Calculated properties

We ran RPBE//PBE0-D3(BJ) on the gas-phase reaction Mo2O4F4 → 2 MoO2F2 (remark: not checked against measurements) and found that its ΔH<sub>d</sub> at 298 K (dissociation) is -2.6 kJ mol⁻¹.